Computed values

Calculations on ZrAl3C3 (space group P6_3/mmc) with DFT (r2SCAN) yield a current spin polarization P (majority minus minority) of 0.00 %, a lowest Drude plasma frequency in any crystal direction of 1.00 eV, a largest plasma energy ħω_p along any direction of 5.15 eV, a resistivity × mean free path (ρλ) of 21.0 10⁻¹⁶ Ω m², a ρλ figure of merit along the optimum axis of 14.3 10⁻¹⁶ Ω m² and a ρλ along the worst axis of 377.0 10⁻¹⁶ Ω m².